Compound; Space group; Case; Method; Remark; Result
zinc-blende GaP; F-43m; vacancy of P, charge +2, spin 1/2, about C3v symmetry, nucleus: P with 4 Ga at 2.31 to 2.39 Å, 2.31 Å from the atom with the most spin, mean of 3 alike; HSE; "this charge is never the stable one; the isotropic part lacks core polarization"; "A_iso(³¹P) 1.73 MHz; axial hyperfine parameter b of phosphorus-31 (with A∥ = a + 2b) 4.87 MHz"
bare (0001) face of ruthenium; -; "reaction Hf(NEtMe)4 → Hf(NEtMe)3* + NEtMe* (Hf(NEtMe)4 = tetrakis(ethylmethylamido)hafnium) at a full inhibitor layer of trimethoxy(propyl)silane (bound by Si(nPr)(OMe)3 → SiC6H15O3* + ½ H2; 1.9 per nm²), surface cell area 1.57 nm², p = 10 Pa"; transition-state theory on rev-vdW-DF2//r2SCAN+rVV10; "not checked against measurements; the inhibitors move aside, over an unknown barrier; with estimated vibrations"; log k (base 10, k in s⁻¹) for the surface reaction from the adsorbed state at 250 °C -15.2
wurtzite GaN with In on 33.3% of the cation sites; -; (0001) film at -3% biaxial strain, one quasi-random Ga32In16N48 cell, uniform polarization reversal through the layered hexagonal structure; r2SCAN+rVV10; not checked against measurements; "energy barrier for polarization reversal 630.3 meV per formula unit; energy of the switched state relative to the initial state, with the dopant sites unchanged 0.2 meV per formula unit; Ps along c (ΔP/2) 137.3 μC/cm2"
IrHCl2 + Cl⁻ channel of DEA to gaseous IrHCl3; -; -; CCSD(T)//ωB97X-D3(BJ); not checked against measurements; 0 K thermochemical threshold energy -1.22 eV
reaction Mo(PhEt)2* + O* → Mo(PhEt)* + cyclo[C(CH2CH3)(O)CHCHCHCHCH]* on Mo(321); -; PhEt: ethylbenzene; harmonic transition-state theory on r2SCAN+rVV10//rev-vdW-DF2; "the same calculation in rev-vdW-DF2 missed its lab check on barriers; close to its periodic image, so may depend on the cell's size; the saddle is only one stage's, and another may be higher; DFT didn't follow the whole path"; "log10 of the forward reaction rate per site in s⁻¹ at unit coverages and 200 °C -14.2; log10 of the forward reaction rate per site in s⁻¹ at unit coverages and 300 °C -9.6; log10 of the forward reaction rate per site in s⁻¹ at unit coverages and 400 °C -6.4; log10 of the backward rate constant in site⁻¹ s⁻¹ at 300 °C and unit coverages 0.5"
V_O + 2 H near the a-Al2O3/a-InGaZnO4 interface; -; 6.4 Å from interface 1 on the amorphous InGaZnO4 side; HSE; "one site in one model; the defect moves or rebonds away from this site; a lower structure may be missing; the passivant doesn't stay bonded at the defect; its depth differs with its charge; not checked against measurements"; "total binding energy with respect to 2 isolated H atoms (positive = stable), Fermi level at the a-InGaZnO4 valence band edge 10.01 eV; total energy gain from adding 2 free H atoms, with the Fermi level in the middle of the gap of amorphous InGaZnO4 7.39 eV"
Si(100)-(2×1), with one Cl on each dimer atom; -; etch step (*Si)2(*SiCl)Si• + NF3(g) → (*Si)2(*SiCl)SiF + NF2(g) (the dangling bond taking F from NF3), 1.18 nm² cell; r2SCAN+rVV10; its k-points omit Γ, so the gap may be too wide; E_LUMO of the reacted slab (E_vac = 0, any gas product removed) -4.77 eV
gas-phase reaction MoOF4 + cyclo[OSiH2OSiH2OSiH2] → MoO(OSiH2OSiH2OSiH2F)F3; -; "second reactant: a molecular model of a siloxane ring of three Si; surface modeled: silica"; PW6B95-D3(BJ)//ωB97X-D3(BJ) (ωB97X-V for some structures); not checked against measurements; activation enthalpy at 298 K relative to the separated reactants on the singlet surface 17.0 kJ mol⁻¹
Pd13Ga5; C2/m; r2SCAN-relaxed structure, b < c < a; HSE06 + Boltzmann transport with a constant mean free path; the same calculation in r2SCAN missed its lab check; "1/(e·abs(mean RH)) at 295 K 2.76 ×10²² cm⁻³; Hall mobility at 295 K divided by the mean free path in nm 1.02 cm² V⁻¹ s⁻¹"
dimerized Ge(100) slab (2×1 reconstruction, one terminal H per dimer atom); -; band of the Ge-H stretch of GeH bonded to three Ge (3 modes per cell) at the reacting site before the step Ge-H* + MoO2Cl2 → Ge-MoO2Cl* + HCl, cell area 1.3 nm²; rev-vdW-DF2; -; d_avg of the bonds involved in the stretching mode 1.557 angstrom
gaseous HfCl3(NCO); -; name: trichloro(isocyanato)hafnium; ωB97M-V without VV10//ωB97X-D3(BJ); not checked against measurements; mean static electronic polarizability ⟨α⟩ 15.4 Å3
free pair of neutral fluorine and rhenium atoms; -; lowest state found, referenced to the free atoms; scalar-relativistic r2SCAN; not checked against measurements; "interaction potential at an internuclear distance of 0.2 Å 10505.5 eV; interaction potential at an internuclear distance of 0.25 Å 6455.6 eV; interaction potential at an internuclear distance of 0.3 Å 4164.6 eV; interaction potential at an internuclear distance of 0.35 Å 2765.9 eV; interaction potential at an internuclear distance of 0.4 Å 1906.1 eV; interaction potential at an internuclear distance of 0.45 Å 1355.5 eV"
a-In–Ga–Zn–O with cation ratio In:Ga:Zn = 1:3:2; -; "O atom (bonded to 1 In and 2 Ga; 3.36 Å from the defect) at an O vacancy holding one H (charge -1; as H on metal; the missing O was bonded to 3 Ga; nearest metals Ga at 1.4 Å, In at 2.1 Å, Zn at 2.4 Å, Ga at 3.3 Å and Ga at 3.4 Å)"; r²SCAN; "not checked against measurements; a learned potential made the glass; metals trap two of the electrons, and in HSE06 such forms are almost never as stable as charge +1; without the cell's charged background, about 0.2 eV higher per unit of positive charge; with the core hole its sign may differ"; "initial-state O 1s core-level binding energy shift relative to the O average in the defect-free film 0.14 eV; O 1s BE shift (initial state only, same atom, defective minus pristine) -0.14 eV"
the gas-phase dissociative ionization e⁻ + RuCl(CO) → Ru(CO) + Cl⁺ + 2 e⁻; -; -; r2SCAN-D4//ωB97X-D3(BJ); "not checked against measurements; a ground state's spin is unsure"; 0 K thermochemical threshold energy 16.64 eV
Y/Ga co-doped ZrO2 (6.25/6.25 cat.%, antipolar o-phase, Pbca) with 3.12% of its O sites vacant for charge balance; -; 0 GPa, Zr28Y2Ga2O62 quasirandom supercell, single configuration; r²SCAN; not checked against measurements; "smallest pseudocubic lattice constant 5.075 angstrom; bpc (apc ≤ bpc ≤ cpc) 5.124 angstrom; longest pseudocubic lattice constant 5.220 angstrom"
electron-attachment-induced fragmentation of vapor-phase CHFBr2 into CHBr2⁻ and neutral F; -; -; r2SCAN-D4//ωB97X-D3(BJ); not checked against measurements; 0 K thermochemical threshold energy 2.92 eV